Computed values

Task: estimate the r²SCAN-D4//PBE0-D3(BJ) result for the gas-phase reaction P(nPr)3 → P(nPr)2 + nPr.
Answer: BDE at 298 K 266.9 kJ mol⁻¹

Task: estimate the PBE0-D3(BJ) on r²SCAN+rVV10 geometries result for the reaction Si-C + H2 → Si-H + H-C of one molecule with one Si-C bond in amorphous SiOC (9 at.% C, no H, modeled as Si$_{42}$C$_{10}$O$_{64}$) (at one 1.98 Å bond picked for a low transition state and for a low product, with the attacked Si bonded to 3 O and 1 C, and the leaving C to 4 Si at angles of 108°, 108° and 120° to the bond) (remark: not checked against measurements; the glass is a bond-switching model).
Answer: pre-reactive complex energy relative to the separated reactants (free molecule and empty glass) -0.15 eV

Task: estimate the PBEsol on rescaled r²SCAN geometries result for a suspended (100)-oriented film, 0.41 nm in thickness, of metallic silver (Fm-3m, No. 225) (2 atomic layers) (remark: this method missed its lab check on elements' work functions).
Answer: work function Φ 4.60 eV

Task: estimate the DFT (r2SCAN) result for an O atom (bonded to 1 In and 3 Zn; 2.55 Å from the defect) at an O vacancy holding two H (charge 0; as two H on metals; the missing O was bonded to 2 In and 2 Zn; nearest metals Zn at 2.1 Å, Zn at 2.2 Å, In at 2.2 Å, In at 2.5 Å and Zn at 3.5 Å) in amorphous phase of In-Ga-Zn-O with 1:1:2 cation stoichiometry (remark: such values missed their lab check; a learned potential made the glass).
Answer: C_Q(¹⁷O) -0.87 MHz and quadrupolar asymmetry parameter η$_Q$ 0.65

Task: estimate the TASK on r²SCAN geometries result for InGaZnO4 (R3m) with Lu on 11.1% of the In sites (1.4×10²¹ cm⁻³) (crystal with Ga and Zn in separate layers, periodic array of neutral dopants, at the undoped r2SCAN lattice, no spin-orbit coupling) (remark: not checked against measurements).
Answer: VBM energy of the doped crystal relative to the pristine VBM, after alignment at the host cores -0.007 eV, spectral weight retained by the valence band edge 99 %, Lu contribution to the valence band maximum 0.1 %, doping-induced conduction band edge shift (aligned at the host cores) 0.124 eV, remaining spectral weight at the bottom of the conduction band 98 % and atom-projected weight of Lu at the conduction band edge E$_C$ 1.1 %

Task: estimate the r²SCAN+rVV10 result for N$_2$O adsorbed on Si$_{0.5}$Ge$_{0.5}$(100) with OH on the Si and H on the Ge of each dimer, on alternate sides of the row (coverage 0.82 per nm², intact) (remark: not checked against measurements; one random arrangement of the alloy; at best metastable, as a reacted form is lower in r2SCAN+rVV10).
Answer: binding energy to the surface (negative if bound) -0.29 eV

Task: estimate the PBEsol on HSE06 geometries result for interstitial Os in diamond cubic Si (Fd-3m) (charge 0, spin 1, about Td symmetry, nucleus: Os with 10 Si at 2.45 to 2.72 Å, part of the defect and with the most spin) (remark: transition-metal guests' couplings missed their lab check; much of the isotropic part may be the PAW potential's error; the PAW potential made test molecules' isotropic parts too large; the orbital term is left out, and may be large; the isotropic part lacks core polarization).
Answer: isotropic hyperfine parameter a of ¹⁸⁹Os -60.1 MHz

Q: What does hybrid DFT (HSE06) give for Mo-substitutional Ir in freestanding ML 2H-MoTe$_2$ (remark: a hybrid suits the metal reservoir poorly; a lower bound, as the guest's own compounds aren't counted; not checked against measurements)?
A: The formation energy of the neutral defect under Mo-rich conditions, with μ_Ir referenced to fcc Ir is 1.39 eV and the formation energy of the neutral defect under Te-rich conditions, with μ_Ir referenced to fcc Ir is 0.39 eV.